Simulation summary

We ran DFT-PBEsol on the band of the rock of SiH2 bonded to I and O (mixed with the skeletal bend at SiH2 bonded to I and O; twist of SiH2 bonded to I and O; one mode per cell) at the reacting site after the step O-H* + SiH2I2 → O-SiH2I* + HI on a-SiO2 (4.1 OH/nm²) (cell area 1.5 nm²) (remark: not checked against measurements; one small patch, and a learned potential made the glass; the product may have lower forms) and found that its IR band intensity per simulation cell (electric field along the surface normal) is 2.2 km/mol.
When the band of the Si-H stretch of SiH bonded to three Si (2 modes per cell) at the reacting site before the step Si2H6(g) → SiH3* + SiH3* (at two bonded surface atoms (bare Ge and bare Ge)) on otherwise H-covered Si(110) (1.3 nm² cell) is calculated with r2SCAN+rVV10 (remark: not checked against measurements; this method's intensities are noisy on Si and Ge, and weak ones by twofold or more), the IR band intensity per simulation cell (electric field along the surface normal) is 20 km/mol.
When the band of the antisymmetric N-H stretch of weakly hydrogen-bonded NH2 bonded to Al and Hf (one mode per cell) at the reacting site after the step N-H* + Hf(NEtMe)4 → N-Hf(NEtMe)3* + HNEtMe on AlN(10-10), with one NH2 on each top Al and one H on each top N (0.9 nm² cell) is calculated with r2SCAN+rVV10 (remark: not checked against measurements; noisy force constants; the product may have lower forms), the IR band intensity per simulation cell (electric field along the surface normal) is 1.1 km/mol.
We ran r2SCAN+rVV10 on the band of the rock of NH2 bonded to Si (one mode per cell) at the reacting site after the step N-H* + SiMe2(NMe2)2 → N-SiMe2(NMe2)* + HNMe2 on NH2/NH-terminated β-Si3N4(0001) (6.0 NH2 nm⁻², 6.0 NH nm⁻²) (cell area 1.5 nm²) (remark: not checked against measurements; the product may have lower forms) and found that its IR band intensity per simulation cell (electric field along the surface normal) is 14 km/mol.
We ran rev-vdW-DF2 on the band of the bend of CH bonded to two C (mixed with the bend of OH bonded to two Hf; the 8th highest in wavenumber of 9 such; one mode per cell) at the reacting site after the step OH* + aniline → NHPh* + H2O on hydroxylated (-111)-oriented monoclinic HfO2 surface with 2.3 × 10¹⁴ terminal and 2.3 × 10¹⁴ bridging OH per cm² (cell area 1.3 nm²) (remark: not checked against measurements; the product may have lower forms) and found that its IR band intensity per simulation cell (electric field along the surface normal) is 3.1 km/mol.
When the band of the antisymmetric N-C stretch of CH3 bonded to N (mixed with the skeletal bend at Al bonded to N and three O; one mode per cell) at the reacting site after the step SiMe3(NMe2) → SiMe3* + NMe2* on clean α-Al2O3(0001) surface (cell area 1.4 nm²) is calculated with DFT-PBEsol (remark: not checked against measurements; the product may have lower forms), the IR band intensity per simulation cell (electric field along the surface normal) is 0.7 km/mol.
We ran DFT-PBEsol on the band of the Ge-H stretch of GeH bonded to two Ge (one mode per cell) at the reacting site after the step GeH3* → GeH* + H2(g) (at two bonded surface atoms (Ge-GeH3 and Ge-H)) on otherwise H-passivated (110) surface of Ge (cell area 1.4 nm²) (remark: not checked against measurements; the product may have lower forms) and found that its IR band intensity per simulation cell (electric field along the surface normal) is 8.5 km/mol.
When the band of the bend of SiH bonded to three C (4 modes per cell) at the reacting site before the step H* + H* → H2(g) (at two neighbouring atoms of a step's edge (Si-H and Si-H); with very narrow terraces) on stepped 4H-SiC(000-1) (bilayer steps, H-covered) (cell area 2.6 nm²) is calculated with r2SCAN+rVV10 (remark: not checked against measurements; less sure, as it couples to atoms that were held), the IR band intensity per simulation cell (electric field along the surface normal) is 40 km/mol.